Within HSE06 on r2SCAN geometries, an O atom (neighbours Ga at 1.88 Å (which has 4 O), Ga at 2.01 Å (4 O), Zn at 2.07 Å (4 O), In at 2.24 Å (5 O); 2.52 Å from the defect) at an O vacancy (charge +2; the missing O was bonded to 2 Ga and 1 Zn; nearest metals Ga at 1.8 Å, Zn at 1.9 Å, Ga at 2.7 Å, Ga at 2.7 Å and Ga at 3.4 Å) in amorphous In-Ga-Zn oxide (In:Ga:Zn = 2:1:1) (remark: such values missed their lab check; a learned potential made the glass) is found to have an oxygen-17 quadrupolar coupling C_Q of 3.41 MHz and an EFG asymmetry parameter η of 0.58.
An O atom (bonded to 1 In, 1 Ga and 2 Zn; 2.83 Å from the defect) at an O vacancy holding one H (charge -1; as H on metal; the missing O was bonded to 1 In, 1 Ga and 1 Zn; nearest metals Ga at 1.5 Å, Zn at 1.9 Å, In at 2.0 Å, Zn at 3.4 Å and Zn at 3.7 Å) in amorphous phase of In-Ga-Zn-O with 2:1:2 cation stoichiometry was studied in LAK on r2SCAN geometries (remark: such values missed their lab check; a learned potential made the glass; it may ionize in a larger cell; metals trap two of the electrons, and in HSE06 such forms are almost never as stable as charge +1), where its oxygen-17 quadrupolar coupling C_Q equals 1.66 MHz.
An O atom (bonded to 1 Ga and 3 Zn; 2.71 Å from the defect) at interstitial H (charge +1; as a hydroxyl; nearest metals Zn at 2.4 Å, Zn at 2.5 Å, Zn at 2.6 Å, Zn at 2.6 Å and Ga at 2.8 Å) in gallium zinc oxide (amorphous, 1 Ga per 5 Zn) was studied in r2SCAN meta-GGA (remark: such values missed their lab check; a learned potential made the glass), where its oxygen-17 quadrupolar coupling C_Q equals 3.38 MHz and its EFG asymmetry parameter η equals 0.59.
An O atom (bonded to 1 Ga and 3 Zn; 2.83 Å from the defect) at interstitial H (charge -1; as H on metal; nearest metals Zn at 1.7 Å, Ga at 1.8 Å, Ga at 2.7 Å, Zn at 2.8 Å and Zn at 3.0 Å) in gallium zinc oxide (amorphous, 1 Ga per 2 Zn) was studied in r2SCAN meta-GGA (remark: such values missed their lab check; a learned potential made the glass; usually not the lowest form at this charge; includes a lasting rearrangement of the glass), where its oxygen-17 quadrupolar coupling C_Q equals 1.76 MHz and its EFG asymmetry parameter η equals 0.69.
Within r2SCAN meta-GGA, an O atom (bonded to 3 Ga at 1.86 to 2.03 Å) in indium gallium oxide (amorphous, 1 In per 2 Ga) (quenched structure 5, no defects) (remark: such values missed their lab check; a learned potential made the glass) is found to have an oxygen-17 quadrupolar coupling C_Q of 5.75 MHz and an EFG asymmetry parameter η of 0.47.
Within HSE06 on r2SCAN geometries, an O atom (bonded to 3 Ga at 1.87 to 1.92 Å) (the lower in coupling of 2 such) in gallium zinc oxide (amorphous, 5 Ga per 1 Zn) (quenched structure 5, no defects) (remark: such values missed their lab check; a learned potential made the glass) is found to have an oxygen-17 quadrupolar coupling C_Q of 5.42 MHz.
Within r2SCAN meta-GGA, an O atom (bonded to 1 In and 2 Ga at 1.83 to 2.35 Å) in amorphous In-Ga-Zn oxide (In:Ga:Zn = 1:4:1) (defect-free, quenched sample 5) (remark: such values missed their lab check; a learned potential made the glass; the sign means little, as η is near 1) is found to have an oxygen-17 quadrupolar coupling C_Q of -4.48 MHz and an EFG asymmetry parameter η of 0.92.
An O atom (bonded to 3 Ga; 2.49 Å from the defect) at an O vacancy (charge +2; the missing O was bonded to 2 Ga and 1 Zn; nearest metals Ga at 1.8 Å, Zn at 2.3 Å, Ga at 2.4 Å, Ga at 3.1 Å and Ga at 3.1 Å) in gallium zinc oxide (amorphous, 2 Ga per 1 Zn) was studied in HSE06 on r2SCAN geometries (remark: such values missed their lab check; a learned potential made the glass), where its oxygen-17 quadrupolar coupling C_Q equals 4.98 MHz.
An O atom (bonded to 2 In and 1 Ga at 2.09 Å) in amorphous phase of In-Ga-Zn-O with 2:3:1 cation stoichiometry (quenched structure 4, no defects) was studied in HSE06 on r2SCAN geometries (remark: such values missed their lab check; a learned potential made the glass), where its oxygen-17 quadrupolar coupling C_Q equals 4.48 MHz.
Within r2SCAN meta-GGA, an O atom (bonded to 3 In and 1 Ga; 2.59 Å from the defect) at an O vacancy with one H 3.6 Å away (charge -1; as H on metal; the missing O was bonded to 2 In and 1 Zn; the metals nearest to the vacant site are Zn at 1.4 Å, Ga at 1.5 Å, In at 2.4 Å, Zn at 2.9 Å and Zn at 3.5 Å) in InGaZnO₄ (amorphous, quench rate = 3 K/ps) (remark: such values missed their lab check; a learned potential made the glass; metals trap two of the electrons, and in HSE06 such forms are almost never as stable as charge +1) is found to have an oxygen-17 quadrupolar coupling C_Q of -2.18 MHz and an EFG asymmetry parameter η of 0.57.
Within HSE06 on r2SCAN geometries, an O atom (bonded to 2 In, 1 Ga and 1 Zn; 3.59 Å from the defect) at interstitial H (charge -1; as a hydroxyl; nearest metals Zn at 2.5 Å, Zn at 2.6 Å, Zn at 2.6 Å, Zn at 2.6 Å and In at 2.7 Å) in amorphous phase of In-Ga-Zn-O with 1:1:2 cation stoichiometry (remark: such values missed their lab check; a learned potential made the glass; it may ionize in a larger cell; metals trap two of the electrons, and in HSE06 such forms are almost never as stable as charge +1; includes a lasting rearrangement of the glass) is found to have an oxygen-17 quadrupolar coupling C_Q of 2.75 MHz.
Within LAK on r2SCAN geometries, an O atom (bonded to 3 In and 1 Zn; 3.06 Å from the defect) at two interstitial H from a split H2 (charge 0; as one H on metal and a hydroxyl; the metals nearest to either H are Zn at 1.6 Å, Zn at 2.4 Å, Zn at 2.4 Å, Zn at 2.5 Å and In at 2.6 Å) in indium zinc oxide (amorphous, 1 In per 2 Zn) (remark: such values missed their lab check; a learned potential made the glass) is found to have an oxygen-17 quadrupolar coupling C_Q of 2.46 MHz.
An O atom (bonded to 1 In and 2 Ga; 3.32 Å from the defect) at an O vacancy (charge +2; the missing O was bonded to 3 Ga; nearest metals Ga at 1.9 Å, Ga at 1.9 Å, Ga at 2.0 Å, Ga at 3.5 Å and Ga at 3.6 Å) in indium gallium oxide (amorphous, 1 In per 5 Ga) was studied in LAK on r2SCAN geometries (remark: such values missed their lab check; a learned potential made the glass), where its oxygen-17 quadrupolar coupling C_Q equals 5.31 MHz.
Within HSE06 on r2SCAN geometries, an O atom (bonded to 4 Zn; 3.31 Å from the defect) at an O vacancy (charge 0; the missing O was bonded to 1 In and 3 Zn; nearest metals Zn at 1.5 Å, Zn at 2.0 Å, Zn at 2.4 Å, In at 2.5 Å and Zn at 3.1 Å) in indium zinc oxide (amorphous, 1 In per 5 Zn) (remark: such values missed their lab check; a learned potential made the glass) is found to have an oxygen-17 quadrupolar coupling C_Q of 2.76 MHz.
An O atom (bonded to 3 Ga at 1.86 to 1.91 Å) in indium gallium oxide (amorphous, 1 In per 1 Ga) (quenched structure 8, no defects) was studied in HSE06 on r2SCAN geometries (remark: such values missed their lab check; a learned potential made the glass), where its oxygen-17 quadrupolar coupling C_Q equals 6.67 MHz.
Within LAK on r2SCAN geometries, an O atom (bonded to 4 In; 3.54 Å from the defect) at an O vacancy holding one H (charge -1; as H on metal; the missing O was bonded to 2 In and 2 Zn; nearest metals In at 1.6 Å, In at 2.0 Å, Zn at 2.1 Å, Zn at 3.2 Å and Zn at 3.5 Å) in amorphous phase of In-Ga-Zn-O with 5:1:3 cation stoichiometry (remark: such values missed their lab check; a learned potential made the glass; metals trap two of the electrons, and in HSE06 such forms are almost never as stable as charge +1; the sign means little, as η is near 1) is found to have an oxygen-17 quadrupolar coupling C_Q of -2.38 MHz.
Within HSE06 on r2SCAN geometries, an O atom (bonded to 3 In and 1 Ga at 1.93 to 2.36 Å) in amorphous In-Ga oxide (In:Ga = 2:1) (defect-free, quenched sample 5) (remark: such values missed their lab check; a learned potential made the glass) is found to have an oxygen-17 quadrupolar coupling C_Q of -3.18 MHz.
An O atom (neighbours Zn at 1.94 Å (which has 4 O), Zn at 2.00 Å (4 O), In at 2.11 Å (4 O), In at 2.11 Å (6 O); 2.87 Å from the defect) at an O vacancy holding two H (charge 0; as two H on metals; the missing O was bonded to 1 In and 2 Zn; nearest metals Zn at 1.9 Å, In at 2.1 Å, Zn at 2.1 Å, Zn at 2.8 Å and Zn at 3.0 Å) in amorphous phase of In-Ga-Zn-O with 5:1:6 cation stoichiometry was studied in LAK on r2SCAN geometries (remark: such values missed their lab check; a learned potential made the glass; includes a lasting rearrangement of the glass), where its oxygen-17 quadrupolar coupling C_Q equals -2.56 MHz and its EFG asymmetry parameter η equals 0.54.
An O atom (bonded to 3 In and 1 Zn; 2.58 Å from the defect) at an O vacancy holding one H (charge +1; as H on metal; the missing O was bonded to 3 In and 1 Zn; nearest metals In at 1.8 Å, In at 2.0 Å, Zn at 2.2 Å, In at 2.4 Å and In at 3.4 Å) in amorphous In-Zn oxide (In:Zn = 5:1) was studied in r2SCAN meta-GGA (remark: such values missed their lab check; a learned potential made the glass; includes a lasting rearrangement of the glass), where its oxygen-17 quadrupolar coupling C_Q equals 3.05 MHz and its EFG asymmetry parameter η equals 0.50.
Within HSE06 on r2SCAN geometries, an O atom (bonded to 1 In and 3 Zn at 1.96 to 2.12 Å) (the lower in coupling of 2 such) in indium zinc oxide (amorphous, 2 In per 1 Zn) (quenched structure 7, no defects) (remark: such values missed their lab check; a learned potential made the glass) is found to have an oxygen-17 quadrupolar coupling C_Q of -3.25 MHz.
An O atom (bonded to 1 In, 1 Ga and 1 Zn at 1.83 to 2.13 Å) in amorphous phase of In-Ga-Zn-O with 3:2:1 cation stoichiometry (quenched structure 3, no defects) was studied in r2SCAN meta-GGA (remark: such values missed their lab check; a learned potential made the glass), where its oxygen-17 quadrupolar coupling C_Q equals 5.09 MHz and its EFG asymmetry parameter η equals 0.60.
An O atom (bonded to 3 In and 1 Zn; 2.98 Å from the defect) at interstitial H (charge +1; as a hydroxyl; nearest metals Zn at 2.2 Å, In at 2.6 Å, In at 2.7 Å, In at 2.7 Å and In at 2.9 Å) in indium zinc oxide (amorphous, 1 In per 1 Zn) was studied in LAK on r2SCAN geometries (remark: such values missed their lab check; a learned potential made the glass), where its oxygen-17 quadrupolar coupling C_Q equals 3.19 MHz.
Within r2SCAN meta-GGA, an O atom (bonded to 3 In and 1 Zn; 3.42 Å from the defect) at an O vacancy (charge +2; the missing O was bonded to 1 In, 2 Ga and 1 Zn; nearest metals Zn at 2.2 Å, Ga at 2.3 Å, Ga at 2.4 Å, In at 2.5 Å and Zn at 3.4 Å) in amorphous phase of In-Ga-Zn-O with 3:1:2 cation stoichiometry (remark: such values missed their lab check; a learned potential made the glass) is found to have an oxygen-17 quadrupolar coupling C_Q of -2.66 MHz and an EFG asymmetry parameter η of 0.59.
An O atom (bonded to 3 Ga; 3.66 Å from the defect) at an O vacancy holding one H (charge -1; as H on metal; the missing O was bonded to 1 In, 1 Ga and 1 Zn; nearest metals Ga at 1.6 Å, Zn at 1.7 Å, In at 2.5 Å, Zn at 3.2 Å and Ga at 3.2 Å) in amorphous phase of In-Ga-Zn-O with 1:2:1 cation stoichiometry was studied in LAK on r2SCAN geometries (remark: such values missed their lab check; a learned potential made the glass; metals trap two of the electrons, and in HSE06 such forms are almost never as stable as charge +1), where its oxygen-17 quadrupolar coupling C_Q equals 5.08 MHz.
Within LAK on r2SCAN geometries, an O atom (bonded to 2 In and 1 Zn; to 3 In and 1 Zn without the defect; 2.91 Å from the defect) at an O vacancy holding two H (charge +2; as one H on metal and a hydroxyl; the missing O was bonded to 1 In and 3 Zn; nearest metals In at 1.9 Å, Zn at 2.2 Å, Zn at 2.2 Å, Zn at 2.3 Å and In at 3.3 Å) in indium zinc oxide (amorphous, 1 In per 3 Zn) (remark: such values missed their lab check; a learned potential made the glass) is found to have an oxygen-17 quadrupolar coupling C_Q of -2.26 MHz.
An O atom (neighbours Ga at 1.88 Å (which has 4 O), In at 2.05 Å (5 O), In at 2.14 Å (3 O); 2.66 Å from the defect) at an O vacancy with one H 2.3 Å away (charge -1; as H on metal; the missing O was bonded to 3 In; the metals nearest to the vacant site are In at 1.5 Å, In at 1.9 Å, In at 2.3 Å, In at 3.1 Å and In at 3.5 Å) in amorphous phase of In-Ga-Zn-O with 10:1:1 cation stoichiometry was studied in r2SCAN meta-GGA (remark: such values missed their lab check; a learned potential made the glass; it may ionize in a larger cell; metals trap two of the electrons, and in HSE06 such forms are almost never as stable as charge +1), where its oxygen-17 quadrupolar coupling C_Q equals 6.16 MHz and its EFG asymmetry parameter η equals 0.33.
An O atom (bonded to 1 In, 1 Ga and 1 Zn; 3.79 Å from the defect) at interstitial H (charge -1; as a hydroxyl; nearest metals Ga at 2.4 Å, In at 2.7 Å, In at 2.7 Å, In at 2.9 Å and In at 3.1 Å) in amorphous phase of In-Ga-Zn-O with 4:1:1 cation stoichiometry was studied in LAK on r2SCAN geometries (remark: such values missed their lab check; a learned potential made the glass; metals trap two of the electrons, and in HSE06 such forms are almost never as stable as charge +1; includes a lasting rearrangement of the glass), where its oxygen-17 quadrupolar coupling C_Q equals 4.78 MHz.
Within HSE06 on r2SCAN geometries, an O atom (bonded to 1 In, 1 Ga and 2 Zn; 3.32 Å from the defect) at an O vacancy (charge 0; the missing O was bonded to 1 Ga and 3 Zn; nearest metals Zn at 1.4 Å, Ga at 1.6 Å, Zn at 2.4 Å, Zn at 2.6 Å and Zn at 3.3 Å) in amorphous phase of In-Ga-Zn-O with 1:3:6 cation stoichiometry (remark: such values missed their lab check; a learned potential made the glass; includes a lasting rearrangement of the glass) is found to have an oxygen-17 quadrupolar coupling C_Q of 1.55 MHz.
Within r2SCAN meta-GGA, an O atom (bonded to 3 Ga; to 4 Ga without the defect; 3.26 Å from the defect) at an O vacancy (charge +2; the missing O was bonded to 3 Ga; nearest metals Ga at 1.6 Å, Ga at 2.1 Å, Ga at 2.2 Å, Ga at 3.1 Å and Ga at 3.3 Å) in Ga₂O₃ with an amorphous structure (remark: such values missed their lab check; a learned potential made the glass; includes a lasting rearrangement of the glass) is found to have an oxygen-17 quadrupolar coupling C_Q of -3.43 MHz and an EFG asymmetry parameter η of 0.10.
Within HSE06 on r2SCAN geometries, an O atom (bonded to 4 In at 2.13 to 2.19 Å) in In₂O₃ with an amorphous structure (quenched structure 5, no defects) (remark: such values missed their lab check; a learned potential made the glass) is found to have an oxygen-17 quadrupolar coupling C_Q of -0.83 MHz.
An O atom (bonded to 1 In, 1 Ga and 2 Zn at 1.88 to 2.41 Å) in amorphous In-Ga-Zn oxide (In:Ga:Zn = 2:1:3) (defect-free, quenched sample 6) was studied in r2SCAN meta-GGA (remark: such values missed their lab check; a learned potential made the glass), where its oxygen-17 quadrupolar coupling C_Q equals -2.63 MHz and its EFG asymmetry parameter η equals 0.86.
An O atom (bonded to 1 Ga and 2 Zn; 3.33 Å from the defect) at an O vacancy with one H 2.1 Å away (charge -1; as H on metal; the missing O was bonded to 1 In, 1 Ga and 1 Zn; the metals nearest to the vacant site are Zn at 1.5 Å, Ga at 1.6 Å, In at 2.4 Å, Ga at 3.1 Å and Zn at 3.3 Å) in amorphous In-Ga-Zn oxide (In:Ga:Zn = 1:3:2) was studied in r2SCAN meta-GGA (remark: such values missed their lab check; a learned potential made the glass; the structure isn't a minimum in HSE06; metals trap two of the electrons, and in HSE06 such forms are almost never as stable as charge +1), where its oxygen-17 quadrupolar coupling C_Q equals 5.49 MHz and its EFG asymmetry parameter η equals 0.52.